[r2SCAN+rVV10] HfCl₄ adsorption on TiN(111) carrying a complete O overlayer in the positions of the next N plane, associative (non-dissociative) adsorption at 1.08 nm⁻² (remark: an idealized termination; at best metastable, as a reacted form is lower in r2SCAN+rVV10): smallest interatomic distance between non-bonded adsorbate Hf and surface O atoms = 3.60 Å, maximum change in Hf–Cl bond length upon adsorption = 0.004 Å
[HSE06 on r2SCAN geometries] amorphous InGaZnO₄, O atom (bonded to 1 In and 2 Ga; 3.83 Å from the defect) at interstitial H (charge +1; as a hydroxyl; nearest metals Zn at 2.3 Å, Ga at 2.4 Å, Zn at 2.8 Å, In at 3.0 Å and Ga at 3.1 Å) (remark: such values missed their lab check; a learned potential made the glass; the structure isn't a minimum in HSE06; includes a lasting rearrangement of the glass): C_Q (e²qQ/h) of ¹⁷O = 5.50 MHz
[transition-state theory on HSE06-D3(BJ)//r2SCAN+rVV10] amorphous HfO₂ with 6.7 OH per 100 Å² of surface, tricarbonyl(trimethylenemethane)ruthenium adsorbed on a full inhibitor layer of aniline (bound by aniline + OH* → C6H6N* + H2O; 4.2 per nm²), less one molecule per cell,, simulation cell cross-section 1.19 nm² (remark: not checked against measurements; one patch of a glass that a learned potential made; with estimated vibrations): log10 of the rate coefficient for molecular desorption in s⁻¹ at 150 °C = 12.5
[RPBE//r2SCAN+rVV10] initially clean Al(111) after adsorption of 14.5 F atoms per nm², reaction F(g) → F(surface), 0.83 nm^2 surface supercell (remark: r2SCAN+rVV10 missed its lab check; a rebuilt layer, which a real surface needn't reach): coverage-averaged reaction energy, 0 → this coverage = -5.13 eV
[ωB97X-D3(BJ)] activated complex in the gas-phase reaction between HfCl₄ and cyclic OSiH₂OSiH₂ yielding Hf(OSiH₂OSiH₂Cl)Cl₃, singlet path; second reactant: a molecular model of a siloxane ring of two Si; surface modeled: silica: d(Hf–Cl) of the breaking bond = 2.60 Å, Hf-Cl Mayer bond order (breaking bond) = 0.48, d(Si–O) of the breaking bond = 1.99 Å, Si-O Mayer bond order (breaking bond) = 0.49, length of the forming Hf–O bond = 2.04 Å, Mayer bond order (MBO) of the Hf–O bond being formed = 0.67
[HSE06 on r2SCAN geometries] amorphous oxide with a metal composition of In:Ga:Zn = 1:1:4, O atom (bonded to 1 In, 1 Ga and 2 Zn; 3.20 Å from the defect) at an O vacancy holding one H (charge +1; as H on metal; the missing O was bonded to 1 In, 1 Ga and 1 Zn; nearest metals In at 1.8 Å, Zn at 2.5 Å, Ga at 2.6 Å, In at 3.2 Å and Zn at 3.4 Å) (remark: such values missed their lab check; a learned potential made the glass): C_Q (e²qQ/h) of ¹⁷O = 2.26 MHz
[r2SCAN] a-In-Ga-O (cation ratio In:Ga = 1:2), Ga atom (bonded to 5 O; 3.85 Å from the defect) at an O vacancy holding one H (charge +1; as H on metal; the missing O was bonded to 1 In and 2 Ga; nearest metals Ga at 1.9 Å, Ga at 2.0 Å, In at 2.3 Å, In at 3.3 Å and Ga at 3.5 Å) (remark: such values missed their lab check; a learned potential made the glass): C_Q(⁷¹Ga) = 12.0 MHz, EFG asymmetry parameter η = 0.62
[transition-state theory on r2SCAN+rVV10] one Ru atom coadsorbed with 0.25 monolayer of C on Rh(111) (remark: not checked against measurements; the adatom is metastable, as it's lower once it enters or rearranges the surface; the slab's magnetism may be an artefact; the added element's arrangement is assumed; the prefactor is assumed, and may be tenfold off): surface-diffusion hop rate per path, lowest-barrier direction, 25 °C = 1.8e-16 s⁻¹, surface-diffusion hop rate per path, lowest-barrier direction, 100 °C = 1.2e-10 s⁻¹, surface-diffusion hop rate per path, lowest-barrier direction, 250 °C = 0.00060 s⁻¹, surface-diffusion hop rate per path, lowest-barrier direction, 400 °C = 3.2 s⁻¹